PtK4P2S8 (No. 2)
functional: r²SCAN + SOC
valence-band spin splitting: 0.00 meV
coefficient α of the SOC-induced valence-band spin splitting: 0.00 eV Å
spin-splitting energy ΔE (CB): 0.00 meV
conduction-band spin-splitting coefficient α: 0.00 eV Å

Sr2Ir3CuSb4 (P-4m2)
functional: r²SCAN
calculated density: 9.69 g/cm3

Ga3AuMg4 (No. 123)
functional: r²SCAN
resistivity × MFP, worst axis: 9.05 ×10⁻¹⁶ Ω m²

InSbTe2 (No. 160)
functional: r²SCAN+rVV10
elastic tensor component C11: 48.5 GPa
elastic tensor component C12: 18.6 GPa
elastic tensor component C13: 16.3 GPa
elastic tensor component C33: 40.0 GPa
elastic tensor component C44: 15.9 GPa
elastic tensor component C14: -3.6 GPa

KTl2I3 (Immm)
functional: r²SCAN+rVV10
mean atomic volume: 42.4 Å³ per atom

lead tetrafluoroberyllate (PbBeF4) (No. 62)
functional: r²SCAN+rVV10 shifted to the HSE06 gap
n_a(589 nm): 1.63
refractive index at 589 nm for light polarized along b: 1.65
refractive index along the c axis at 589 nm: 1.63
lab value: PbBeF4 (phase not stated): refractive index = 1.612 (at 589 nm, least principal value)

AgAcO2 (No. 194)
functional: r²SCAN
rigidity modulus: 20.4 GPa
elastic modulus (E): 57.0 GPa
Poisson coefficient: 0.39
calculated density: 7.18 g/cm3
hydrostatic bulk modulus: 90.0 GPa
universal anisotropy factor A_U: 5.3

Li4Cr2H3P4O16 (No. 1)
functional: r²SCAN+U
mean Bader atomic volume of lithium: 3.1 Å3
mean Bader atomic volume of chromium: 9.1 Å3
mean Bader atomic volume of hydrogen: 1.4 Å3
mean Bader atomic volume of phosphorus: 2.8 Å3
mean Bader atomic volume of oxygen: 15.4 Å3